Computed values

the rhombohedral Ga$_{4}$BAs$_{4}$Sb(11-20) surface (space group R3m) (5.9 Å slab) was studied in DFT-PBEsol, where its electron affinity equals 4.56 eV.
The (100) surface of K4AgCl5 (space group I4) (14.3 Å film) was studied in sX-LDA, where its electron affinity equals 2.21 eV.
Within vdW-DF2, a 2D sheet of monoclinic TaWReS$_{6}$ (tantalum tungsten rhenium sulfide) (space group Cm) (3 layers thick) (remark: doubtful) is found to have an electron affinity of 5.09 eV.
A (1 0 0) slab of orthorhombic SnGe$_{5}$ (tin germanide) (space group Cmc2$_{1}$) (12.3 Å slab, dangling bonds saturated with H) was studied in vdW-DF-C09, where its electron affinity equals 3.43 eV.
the hexagonal ordered Si$_{0.5}$Sn$_{0.5}$(11-20) surface (space group P6$_{3}$mc) (4.2 Å slab, dangling bonds saturated with H) was studied in r²SCAN+rVV10, where its electron affinity equals 2.65 eV.
Within DFT-HSE06, the (110) surface of BeH2 (space group I-42d) (5.6 Å film) is found to have an electron affinity of 3.01 eV.
Within DFT-PBEsol, the tetragonal CuAg$_{2}$PS$_{4}$(1 0 0) surface (space group I-4) (13.8 Å slab) is found to have an electron affinity of 4.30 eV.
A neutral vacancy on the O sublattice ($\mathrm{V_{O}}$) (site 2 of 3) in a sheet of arsenious oxide (20-atom supercell) was studied in DFT (LDA), where its electron affinity equals 2.81 eV.
Within r²SCAN+SOC, the monoclinic SnPb$_{4}$SSe$_{4}$(1 0 0) surface (space group C2/m) (12.3 Å slab) is found to have an electron affinity of 4.01 eV.
A neutral vacancy on the Mo sublattice ($\mathrm{V_{Mo}}$) (next to 1 S and 5 Se) in a sheet of Mo$_{3}$S$_{2}$Se$_{4}$ (27-atom supercell) was studied in DFT (LDA) (remark: doubtful), where its electron affinity equals 4.90 eV.
Within r²SCAN+D3(BJ), a (1 0 0) slab of monoclinic YSc$_{4}$AlN$_{6}$ (yttrium scandium aluminum nitride) (space group C2/m) (14.2 Å slab) is found to have an electron affinity of 2.87 eV.
Within r²SCAN+SOC, the (10-10) surface of SnSiGe2 (space group P-3m1) (14.3 Å film, hydrogen-capped) is found to have an electron affinity of 3.99 eV.
Within PBEsol+D3, the matlockite-type BaFI(1 0 0) surface (space group P4/nmm) (11.5 Å slab) is found to have an electron affinity of 0.76 eV.
Within DFT (LDA), the monoclinic lead hafnium oxide(0 1 0) surface (space group P2$_{1}$/m) (10.3 Å slab) is found to have an electron affinity of 2.71 eV.
A thin film exposing the (100) face of palladium(IV) fluoride (approx. thickness 12 Å, Cl instead of the outermost F) was studied in DFT-r2SCAN, where its electron affinity equals 8.19 eV.
Within HSE03, the rhombohedral Ga$_{2}$InBAs$_{4}$(11-20) surface (space group R3m) (9.8 Å slab) is found to have an electron affinity of 4.06 eV.
A (0 1 0) slab of orthorhombic CdNiF$_{4}$ (cadmium nickel fluoride) (space group Cmmm) (10.4 Å slab) was studied in DFT-r2SCAN, where its electron affinity equals 4.89 eV.
A (11-20) slab of hexagonal KCuTe (potassium copper telluride) (space group P6$_{3}$/mmc) (4.4 Å slab) was studied in DFT (LDA), where its electron affinity equals 1.92 eV.
Within mTASK, a 2D sheet of trigonal Ag$_{2}$HfCl$_{6}$ (silver hafnium chloride) (space group P-31m) (2 layers thick) is found to have an electron affinity of 3.20 eV.
Within DFT-PBEsol, a (0 1 0) slab of monoclinic RbCo$_{3}$O$_{6}$ (rubidium cobalt oxide) (space group C2/m) (8.4 Å slab) is found to have an electron affinity of 5.35 eV.
A (11-20) slab of rhombohedral Cs$_{3}$K$_{2}$AuAs$_{2}$ (cesium potassium gold arsenide) (space group R-3m) (6.0 Å slab) was studied in DFT-HSE06 (remark: doubtful: the result may have an error that comes from the set-up or the analysis), where its electron affinity equals 1.16 eV.
The (11-20) surface of Ba2CdZnO2S2 (space group P3m1) (6.1 Å film) was studied in HISS, where its electron affinity equals 1.83 eV.
The (110) surface of RaF2 (space group Fm-3m) (9.0 Å film) was studied in DFT-r2SCAN, where its electron affinity equals 0.57 eV.
The (010) surface of BaYCuSe3 (space group P21/m) (8.2 Å film) was studied in DFT-HSE06, where its electron affinity equals 2.69 eV.